At the SevenNet-0 (machine-learned potential) level, orthorhombic Pb2BiTaO6 [Pmm2] (remark: doubtful: it includes the strain energy of another functional's geometry) shows an E_form of -1.75 eV per atom.
At the PBE+D3(BJ) level, trigonal TiHf2S6 [P-3m1] shows an E_form of -1.58 eV per atom.
At the GGA-PBEsol level, trigonal ordered Cd0.5Zn0.5Se0.5Te0.5 [P3m1] shows an E_form of -0.42 eV per atom.
At the GGA-PBEsol level, monoclinic Ga5AlN5P [Cm] shows an E_form of -0.67 eV per atom.
According to PBE+D3(BJ), Hg2PbS2Se [I-4m2] has an E_form of -0.25 eV per atom.
At the GGA-PBE level, rhombohedral MgCr4Te8 [R-3m] shows an E_form of -0.25 eV per atom.
According to GGA-PBE, monoclinic BiPO5 [Cc] has an E_form of -1.41 eV per atom.
At the LDA level, rhombohedral Na4TiSiF12 [R-3m] (remark: doubtful: it includes the strain energy of another functional's geometry) shows an E_form of -3.25 eV per atom.
At the revTPSS level, rhombohedral SnBiSbSe4 [R3m] (remark: doubtful: it includes the strain energy of another functional's geometry) shows an E_form of -0.14 eV per atom.
At the MACE-MPA-0 (machine-learned potential) level, cubic MgY4P4O [P-43m] shows an E_form of -1.43 eV per atom.
At the rev-vdW-DF2 level, trigonal ScGe2GaTe5 [P3m1] shows an E_form of -0.42 eV per atom.
According to PBE+D3(BJ), WReSe4 [Pm] has an E_form of -0.39 eV per atom.